Computed values

formula  space group  system  method  result
WO2F2  Cmcm  electrons  HSE06 with spin–orbit coupling  S at carrier concentration 1e+18 cm⁻³ and T = 600 K -644 μV K⁻¹; S at carrier concentration 1e+19 cm⁻³ and T = 600 K -446 μV K⁻¹; S at carrier concentration 1e+20 cm⁻³ and T = 600 K -248 μV K⁻¹; S at carrier concentration 1e+21 cm⁻³ and T = 600 K -74 μV K⁻¹
PtZnF6  R-3  -  r2SCAN  ν of the strongest IR band 563 1/cm; integrated intensity of the strongest infrared absorption band 908 km/mol; total intensity of the IR-active modes 1896 km/mol; maximum polar-mode LO frequency ωLO 640 1/cm